Simulation summary

r²SCAN run on MgV₄AlC₂ (magnesium vanadium aluminum carbide) (P6̄m2), Pb incorporated on the Al sublattice, 1 in 4 finished: substitution energy = 1.58 eV